Within detailed balance with unit sticking on r²SCAN+rVV10//rev-vdW-DF2, the BH<sub>2</sub>OC(CH<sub>3</sub>)(CHC(CH<sub>3</sub>)(O)) adsorbate on Mo(110) (remark: the same calculation in rev-vdW-DF2 missed its lab check on binding energies) is found to have a log10 of the rate constant for desorption in s⁻¹ at 200 °C of -22.0, a log10 of the rate constant for desorption in s⁻¹ at 300 °C of -14.6 and a log10 of the rate constant for desorption in s⁻¹ at 400 °C of -9.5.